- CrFe3 (space group Pm-3n, #223): r2SCAN real dielectric function ε_1(633 nm) -3.1, absorptive part ε_2 of the complex permittivity for 633 nm light 34
- TiRhIrGe (space group I-4m2, #119): r2SCAN formation energy per atom -0.77 eV/atom
- MnTiO4 (space group P2/c, #13): r2SCAN+U V_zz(Mn) 0.66 ×10²¹ V/m², asymmetry parameter of the electric field gradient at Mn 0.91, Mn quadrupolar coupling constant C_Q (absolute value) 5.26 MHz, maximum manganese nuclear quadrupole resonance (NQR) frequency 1.41 MHz, V_zz(Ti) -3.08 ×10²¹ V/m², asymmetry parameter of the electric field gradient at Ti 0.95
- BaIr (space group P63/mmc, #194): r2SCAN+rVV10 size of the spin moment per iridium atom with spin-orbit interaction included 0.51 μB, net spin moment μ_S from a spin-orbit calculation 0.86 μB per formula unit